DFT results

Task: estimate the DFT-PBEsol result for the (110) surface of Hf6Al2CN (C2/m) (12.7 Å film).
Answer: mean distance to the nearest neighbour 2.319 Å, distance between the film's outermost nuclei 11.56 Å and shortest distance between two atoms 2.038 Å

Q: What does rev-vdW-DF2 give for a neutral N vacancy (V_N) (site 1 of 2) in BN (P-6m2) (36-atom cell, N-rich)?
A: The formation energy is 7.99 eV.

Q: What does DFT-r2SCAN give for the (001) triclinic RuP4 surface (11.7 Å film)?
A: The ionization energy is 5.13 eV.

Task: estimate the PET-OMat-S (machine-learned potential) result for InGaNAs (R3m).
Answer: shear modulus (Hill average) 40.55 GPa, Young's modulus (Hill average) 104.1 GPa, elastic constant C11 149.5 GPa, elastic constant C12 51.19 GPa, elastic constant C13 37.55 GPa and elastic constant C33 168.2 GPa